Within r²SCAN molecular dynamics, the recoil ejection of Si from the surface of pristine Si(100) in the p(2×2) buckled-dimer reconstruction after an uptake of 10.2 Cl atoms nm⁻² (kick along the outward normal to the Si atom and not to its ligands, which has 1 Si-Si and 3 Si-Cl bonds to the surface or its ligands and lies 1.03 Å below the highest atom, 1.18 nm² cell at 0 K) (remark: this method missed its lab check on differences between elements' cohesive energies; it passes close to another atom) is found to have a recoil threshold Eth, Si removed as SiCl3 of 4.23 eV.